ZrSiO₄ [I4₁/amd], N at the O position (N_O), q = +3, S = 1, approximate C1 symmetry by DFT-HSE06 (remark: this charge is never the stable one; a lower, rearranged state exists) → N↑ − N↓ summed over all N atoms 1.50 electrons, N↑ − N↓ summed over all O atoms 0.46 electrons, N↑ − N↓ summed over all Si atoms 0.02 electrons, N↑ − N↓ summed over all Zr atoms 0.02 electrons